Calculated properties

Calculations on bismuth sesquioxide (space group P-3m1, No. 164) with r²SCAN yield a shear modulus of 29 GPa and a Young's modulus of 82 GPa. When Bi2O3 (β (tetragonal)) is measured, the Young's modulus is 90 GPa (490 nm film on fused quartz, (021) oriented, nanoindentation).

With r²SCAN, we obtain for HfNTi3 (space group Pmn21, No. 31) a shear modulus of 62 GPa and a Young's modulus of 163 GPa.